We ran r2SCAN+rVV10 on C2H8MnN2O4Te2 (space group P21/c) (at 8 GPa) and found that its me* is 0.62 m_0. When orthorhombic HfTi3O8 (space group Immm, #71) (+0.8% [100] uniaxial strain) is calculated with r2SCAN+D3(BJ)-ATM (remark: doubtful), the me* is 1.10 m_0. We ran DFT (PBEsol) on rhombohedral MgSnO3 (space group R32, #155) and found that its me* is 0.26 m_0. When rhombohedral MgLa2GeO6 (space group R-3, #148) (-2% (0001) biaxial strain) is calculated with DFT (r2SCAN), the me* is 1.22 m_0. We ran WC on triclinic CsRbAs2O5 (space group P1, #1) and found that its me* is 1.22 m_0. We ran DFT (PBEsol) on HfPtO4 (space group Cmmm) (remark: doubtful) and found that its me* is 0.39 m_0. When CsNa2TaTeSe3 (space group Cm) is calculated with DFT (PBEsol), the me* is 0.92 m_0. When trigonal ZrMo2O8 (space group P-3m1, #164) (-1% [1-100] uniaxial strain) is calculated with rev-vdW-DF2 (remark: doubtful: it relaxed to a cell whose proportions differ from the given one's by over 8%), the me* is 1.04 m_0. When trigonal In4Ga2Se5S (space group P3m1, #156) is calculated with r2SCAN+D3(BJ), the me* is 0.14 m_0. We ran WC on rhombohedral KBi2NbO6 (space group R3, #146) (remark: doubtful) and found that its me* is 1.39 m_0. When RuAsSe (space group P21) is calculated with r2SCAN-L, the me* is 0.82 m_0. When a 2D slab of Sb4S3Se3 (biaxial in-plane strain ε = +4%) is calculated with SCAN, the me* is 0.18 m_0. When rhombohedral LaCdPS (space group R-3m, #166) is calculated with DFT (r2SCAN), the me* is 0.21 m_0. When Rb2PbSe2O8 (space group R-3m) is calculated with DFT (PBEsol), the me* is 0.62 m_0. When monoclinic AlGaO3 (space group C2/c, #15) (-0.8% (001) biaxial strain) is calculated with SOGGA, the me* is 0.32 m_0. When rhombohedral CdIn2SiO6 (space group R3, #146) is calculated with DFT (r2SCAN), the me* is 0.23 m_0.